- FeTe (space group F-43m): LAK (remark: not the ground state) density of electronic states g(E) within roughly 0.4 eV on either side of the Fermi level 1.173 states/eV per atom, spin polarization near the Fermi level -76.14 %, largest single-site spin moment (m_max) 3.357 μ_B [expt.: FeTe (P4/nmm): ordered moment = 2 μB (for Fe, approximate, slightly off-stoichiometric)]
- Zr10AlGaPb6 (space group P-31m, no. 162), on the lattice of Zr10AlGaSn6: LAK density of electronic states g(E) within roughly 0.4 eV on either side of the Fermi level 0.537 states/eV per atom
- W2V2S3Se5 (space group Pm, no. 6): PBE (remark: doubtful) density of electronic states g(E) within roughly 0.4 eV on either side of the Fermi level 0.483 states/eV per atom
- MnPtTe2 (space group P-3m1): PBE density of electronic states g(E) within roughly 0.4 eV on either side of the Fermi level 0.648 states/eV per atom, largest single-site spin moment (m_max) 3.592 μ_B
- TiMoS3Se (space group P3m1), +0.75% biaxial strain in the (0001) plane: GFN1-xTB (tight binding) (remark: doubtful: it relaxed to a cell whose proportions differ from the given one's by over 8%) density of electronic states g(E) within roughly 0.4 eV on either side of the Fermi level 0.510 states/eV per atom, E(ε) − E(0) 1.095 meV atom⁻¹, mean biaxial stress (tension positive) 1.211 GPa
- Fe2Co2PtNi (space group Amm2), +2% biaxial strain in the (001) plane: PBE density of electronic states g(E) within roughly 0.4 eV on either side of the Fermi level 0.961 states/eV per atom, spin polarization near the Fermi level -60.58 %, largest single-site spin moment (m_max) 2.791 μ_B, E(ε) − E(0) 3.953 meV atom⁻¹, mean biaxial stress (tension positive) 2.753 GPa
- Ba2YCu3O8 (space group P4/mmm, no. 123), -0.75% biaxial strain in the (100) plane: AM05 density of electronic states g(E) within roughly 0.4 eV on either side of the Fermi level 0.559 states/eV per atom
- Zr3Si (space group P42/n, no. 86): r2SCAN+SOC density of electronic states g(E) within roughly 0.4 eV on either side of the Fermi level 0.919 states/eV per atom